Calculated properties

Compound & System & Method & Remark & Result \\
\hline
amorphous Si3N4 with 4.3 NH2 and 4.3 NH per nm², carrying the product of Ru(tmm)(CO)3 → Ru(tmm)(CO)2* + CO & reaction Ru(tmm)(CO)2* + H2 → Ru(tmm)(CO)(H2)* + CO, 1.16 nm² cell & r2SCAN+rVV10 & not checked against measurements; its edge-sharing tetrahedra may be unusually reactive; one patch of a glass that a learned potential made; the slab has a lower form & energy of the adsorbed products relative to the separated reactants 1.21 eV; overall reaction energy, separated reactants to separated products 1.41 eV; energy cost of desorbing the volatile by-product 0.20 eV \\
product complex (PC) for the abstraction NbCl$_{5}$(g) + SiH$_{3}$(g) → NbCl$_{4}$(g) + SiH$_{3}$Cl(g) & doublet & ωB97X-D3(BJ) & - & interatomic distance R(Nb-Cl) for the bond cleaved during the reaction 2.78 Å; Mayer bond index of the Nb-Cl bond that the reaction cleaves 0.31; Si–Cl distance (bond formed in the reaction) 2.10 Å; MBO(Si–Cl) for the bond formed during the reaction 0.95 \\